Simulation summary

(100) Ba₂CoMoO₆ surface [Fm-3m], terminated by O over 2 Ba, from the bulk band edges
functional: r²SCAN+U
ionization potential: 3.64 eV

(40-1) SnSe₅ surface [C2/m], terminated by Se over Se, Se and Se, from the bulk band edges
functional: hybrid DFT (HSE06)
ionization potential: 6.28 eV

(100) half-Heusler DyNiBi surface, terminated by half a layer of Ni over DyBi, from the bulk band edges
functional: DFT (r2SCAN)
remark: 4f levels left out
ionization potential: 3.67 eV

Mn3In2Sb3O14 [C2/m], (110) surface, ending in half a plane of O over 2 O, from the bulk band edges
functional: r²SCAN+U
ionization potential: 6.18 eV

(101) Na₂Mg₂NiH₆ surface [Pnma], terminated by Na over 2 H (out of NaH₂), Na, Na (out of NaH₂) and NaH₃, from the bulk band edges
functional: DFT (r2SCAN)
ionization potential: 2.67 eV

Ba2Zn3As2O2 [I4/mmm], (101) surface, ending in half a plane of ZnO over As, from the bulk band edges
functional: DFT (r2SCAN)
ionization potential: 4.10 eV

(110) Sr₅Al₂As₆ surface [Pbam], terminated by Al over As, from the bulk band edges
functional: r²SCAN+rVV10
ionization potential: 4.38 eV

(001) NaLiCO₃ surface [P1], terminated by Li over 2 Li, from the bulk band edges
functional: hybrid DFT (HSE06)
ionization potential: 6.89 eV